{"compound": "4H-SiC", "space_group": "P63mc", "system": "vanadium (V, which isn't a vacancy) on Si's site next to a vacancy of C, 4H polytype, charge -2, spin 1/2, on the hexagonal site of C and the quasi-cubic site of Si, about Cs symmetry, nucleus: C with 3 Si at 1.84 to 1.85 Å and 1 V at 2.12 Å, 2.12 Å from the atom with the most spin, mean of 2 alike", "method": "DD-PBE0 on HSE06 geometries", "A_iso(¹³C) [MHz]": -10.8, "dipolar ¹³C hyperfine coupling constant T (A∥ = a_iso + 2T) [MHz]": 1.19, "∫(ρ↑ − ρ↓) dV over the atom's Voronoi cell [electrons]": 0.004}